hybrid DFT (HSE06) gives In2Li2SrP2 (R-3m) a computed band gap of 0.00 eV.

hybrid DFT (HSE06) predicts that Cd2SnSe3S (Cm) (+3.6% uniaxial strain along [001]) has a computed band gap of 2.12 eV.

hybrid DFT (HSE06) gives Pb2ZnHgTe4 (lead zinc mercury telluride) (#10) (at 3 gigapascals) a computed band gap of 0.00 eV.

hybrid DFT (HSE06) gives MnSnS4 (manganese tin sulfide) (#10) (AFM, alternating (010) planes) a computed band gap of 0.74 eV.

DFT (r2SCAN) predicts that Ni2Pd8Ga intermetallic (#12) has a computed band gap of 0.00 eV.

DFT (PBEsol) predicts that K3Ag2AuAs2 (potassium silver gold arsenide) (#12) (under biaxial strain of +1.2% in the (001) plane) has a computed band gap of 0.93 eV.

BEEF-vdW predicts that LaTa2Fe3 intermetallic (#123) (FM state) has a computed band gap of 0.00 eV.

HISS gives Fe3Pt4In intermetallic (#47) (in the unit cell of Fe3Pt4Al) a computed band gap of 0.00 eV.